{"compound": "LaRu2SiP", "space_group": "I4mm", "method": "HISS+SOC", "density of states within about 0.2 eV of the Fermi level [states/eV per atom]": 0.320}
{"compound": "tetragonal ordered ZnSe₀.₅Te₀.₅", "space_group": "I-42d", "method": "PBEsol", "mean electron effective mass [m_e]": 0.09}
{"compound": "trigonal TaRuVN₃", "space_group": "P3", "method": "PET-OMat-S (machine-learned potential)", "lowest optical phonon at the zone centre (negative if imaginary) [cm⁻¹]": -124.6}
{"compound": "rhombohedral KCoTe₂", "space_group": "R3m", "method": "LDA", "remark": "without LO-TO splitting", "highest zone-center phonon frequency [cm-1]": 237}
{"compound": "ZnN6", "space_group": "P21/c", "system": "-1% biaxial strain in the (001) plane", "method": "HSE06+D3(BJ)", "computed band gap [eV]": 4.91}
{"compound": "Ge3SeTe2", "space_group": "P3m1", "system": "+2.4% biaxial strain in the (0001) plane", "method": "r2SCAN", "energy relative to the unstrained cell [meV/atom]": 8.617, "mean in-plane stress, positive in tension [GPa]": 2.140}
{"compound": "AsN2F5", "space_group": "Immm", "method": "rVV10", "shear modulus (Hill average) [GPa]": 7.20, "Young's modulus (Hill average) [GPa]": 18.50, "Poisson's ratio (Hill average)": 0.286}
{"compound": "RbCaCl3", "space_group": "Pm-3m", "method": "GW (G0W0 from HSE06)", "computed band gap [eV]": 8.06}
{"compound": "Mg2Zn3Al", "space_group": "R-3m", "system": "+1.6% biaxial strain in the (0001) plane, other dimensions held", "method": "N12", "density of states within about 0.2 eV of the Fermi level [states/eV per atom]": 0.330, "energy relative to the unstrained cell [meV/atom]": 3.509, "mean in-plane stress, positive in tension [GPa]": 2.400}
{"compound": "monoclinic C₃BrN", "space_group": "P2₁/m", "method": "vdW-DF3-opt1", "remark": "doubtful: it relaxed to a cell whose proportions differ from the given one's by over 8%; without LO-TO splitting", "highest zone-center phonon frequency [cm-1]": 2276}
{"compound": "MgSc4C2S", "space_group": "P-6m2", "method": "optPBE-vdW", "density of states within about 0.2 eV of the Fermi level [states/eV per atom]": 0.559}
{"compound": "orthorhombic Cs₂CaSe₂", "space_group": "Ibam", "method": "r2SCAN", "hole mass (harmonic mean over directions) [m_e]": 1.223}
{"compound": "hexagonal In₂O (diindium monoxide)", "space_group": "P6₃mc", "method": "r2SCAN", "formation energy [eV/atom]": -0.75}
{"compound": "Na2MgSnSe4", "space_group": "I-4", "system": "at 1 GPa", "method": "PBEsol", "remark": "doubtful: it relaxed to a cell whose proportions differ from the given one's by over 8%", "computed band gap [eV]": 1.57}
{"compound": "Ni2As2O7", "space_group": "C2/m", "system": "at 15 GPa", "method": "PBEsol", "largest spin moment on one atom [μB]": 1.576}
{"compound": "SrBiBO4", "space_group": "C2/m", "method": "LDA", "remark": "doubtful: it includes the strain energy of another functional's geometry", "formation energy [eV/atom]": -2.53}
{"compound": "trigonal Hf₂ZrS₄Te₂", "space_group": "P3m1", "system": "at a pressure of 1 GPa", "method": "HSE06+D3(BJ)", "density of states within about 0.2 eV of the Fermi level [states/eV per atom]": 0.162}
{"compound": "monoclinic Co₂SbAsSe₂", "space_group": "P2₁", "method": "PBEsol", "formation energy [eV/atom]": -0.39}
{"compound": "tetragonal RhCu₅", "space_group": "P4/mmm", "system": "lattice fixed to that of AuCu₅", "method": "HSE06", "computed band gap [eV]": 0.00}
{"compound": "orthorhombic Sr₂GeO₄ (strontium orthogermanate)", "space_group": "Ama2", "system": "-3% equibiaxial strain in (010)", "method": "SevenNet-l3i5 (machine-learned potential)", "volume [Å³/atom]": 15.8}
{"compound": "ZrIn2Al", "space_group": "I4/mmm", "system": "on the lattice of ZrIn2Ga", "method": "TPSS", "density of states within about 0.2 eV of the Fermi level [states/eV per atom]": 0.324, "mean Fermi velocity [10⁵ m/s]": 6.598}
{"compound": "Bi2In2STe5", "space_group": "R3m", "method": "rVV10", "remark": "without LO-TO splitting", "highest zone-center phonon frequency [cm-1]": 191}
{"compound": "orthorhombic PtAu", "space_group": "Pmma", "method": "r2SCAN", "density [g/cm³]": 19.74, "mean distance to the nearest neighbour [Å]": 2.783, "lattice constant a [Å]": 4.783, "lattice constant b [Å]": 2.793, "lattice constant c [Å]": 4.937, "mean distance from the Pt site to its 12 nearest neighbours [Å]": 2.858}
{"compound": "ZrGa2Ge", "space_group": "I4/mmm", "method": "PET-OMAD-S (machine-learned potential)", "formation energy [eV/atom]": -0.52}
{"compound": "tetragonal La₄CuAl", "space_group": "P4/mmm", "method": "PBEsol", "volume [Å³/atom]": 27.1}
{"compound": "rhombohedral ordered ScSi₀.₅Ge₀.₅Se₃", "space_group": "R3", "method": "rVV10", "remark": "without LO-TO splitting", "highest zone-center phonon frequency [cm-1]": 428}
{"compound": "RbIF2", "space_group": "P63/mmc", "method": "PBEsol", "volume [Å³/atom]": 28.6}
{"compound": "monoclinic ordered CuGaTe₁.₅S₀.₅", "space_group": "C2", "method": "HSE12s", "mean electron effective mass [m_e]": 0.14}
{"compound": "SrLaAg2Bi2", "space_group": "P-3m1", "method": "LDA", "remark": "doubtful: it includes the strain energy of another functional's geometry", "formation energy [eV/atom]": -0.60}
{"compound": "orthorhombic Sc₄YN₅", "space_group": "Immm", "method": "PBEsol", "shear modulus (Hill average) [GPa]": 152.3, "Young's modulus (Hill average) [GPa]": 364.8, "Poisson's ratio (Hill average)": 0.197, "longitudinal speed of sound in a polycrystal [km/s]": 9.218, "transverse speed of sound in a polycrystal [km/s]": 5.660, "elastic Debye temperature [K]": 816.2}
{"compound": "tetragonal ordered TiRhAs₀.₅P₀.₅", "space_group": "P-4m2", "method": "PBEsol", "remark": "doubtful", "mean electronic relative permittivity": 18.05, "long-wavelength refractive index (mean over directions)": 4.248}
{"compound": "tetragonal ordered Mg₀.₈Zn₀.₂S₀.₈Te₀.₂", "space_group": "I-4", "method": "r2SCAN", "remark": "doubtful", "hole mass (harmonic mean over directions) [m_e]": 0.799}